Simulation summary

At the r²SCAN+rVV10 shifted to the HSE06 gap level, C11H11NO2 (space group P21) shows a zero-frequency electronic refractive index of 1.73, a high-frequency dielectric constant ε∞ of 3.00, a refractive index n (λ = 589 nm) of 1.77, a zero-frequency electronic birefringence Δn(0) of 0.144, a birefringence Δn at 589 nm of 0.161 and an Abbe no. of 30. At the r²SCAN+rVV10 shifted to the HSE06 gap level, Cs3ScS3 (space group C2/m) shows a zero-frequency electronic refractive index of 1.90, a high-frequency dielectric constant ε∞ of 3.61, a refractive index n (λ = 589 nm) of 1.97, a zero-frequency electronic birefringence Δn(0) of 0.074, a birefringence Δn at 589 nm of 0.089 and an Abbe no. of 18. At the r²SCAN shifted to the HSE06 gap level, La3Sb5O12 (space group I-43m, no. 217) shows a zero-frequency electronic refractive index of 2.08, a high-frequency dielectric constant ε∞ of 4.34, a refractive index n (λ = 589 nm) of 2.15, an Abbe no. of 21, a direct absorption edge (α = 1 μm⁻¹) of 4.31 eV and a calculated absorption threshold measured from the band-gap energy of 0.00 eV. According to r²SCAN shifted to the HSE06 gap, LiNaO2 (space group P6_3/mmc, no. 194) has a zero-frequency electronic refractive index of 1.57, a high-frequency dielectric constant ε∞ of 2.48, a refractive index n (λ = 589 nm) of 1.59, a zero-frequency electronic birefringence Δn(0) of 0.249, a birefringence Δn at 589 nm of 0.256 and an Abbe no. of 37.